Formula	Symmetry	Case	Method	Computed band gap [eV]
K₂BaSnI₆	R3	at 2 GPa	DFT-HSE06	3.6